## Zr₃SiO₈ in I4̄2m
PBE0 results
total magnetic moment per atom: 0.00 μB/atom